{"compound": "YNi4Cd", "space_group": "F-43m", "system": "+0.5% biaxial strain in the (001) plane", "method": "PBEsol", "N(E) within ~0.2 eV of EF [states/eV per atom]": 0.754, "strain energy [meV/atom]": 0.422, "⟨σ∥⟩ (tension positive) [GPa]": 1.135}
{"compound": "C₅H₆O₂", "space_group": "P2₁/c", "system": "at p = 4.5 GPa", "method": "BEEF-vdW", "theoretical Eg (direct) [eV]": 2.705}
{"compound": "C₄H₆O₂", "space_group": "Fdd2", "method": "r²SCAN+D3(BJ)", "electron band mass [m_0]": 1.68}
{"compound": "Cd5 Hg2 Se2 Te5", "space_group": "R3m", "method": "SevenNet-l3i5+D3(BJ) (machine-learned potential)", "bulk modulus B [GPa]": 40}
{"compound": "Cs2 Pd1 Se2", "space_group": "Immm", "method": "PET-OMAD-S (machine-learned potential)", "bulk modulus B [GPa]": 27}
{"compound": "Cd2 Mg1 Te4 Zn1", "space_group": "Pmm2", "method": "SCAN", "electron band mass [m_0]": 0.11}
{"compound": "C₁₂H₁₂N₂Te₂", "space_group": "P1̄", "system": "at p = 2 GPa", "method": "RS-DDH", "theoretical VBM–CBM gap [eV]": 2.70}
{"compound": "Al1 Au6", "space_group": "R3̄", "method": "r²SCAN+D3(BJ)", "theoretical VBM–CBM gap [eV]": 0.00}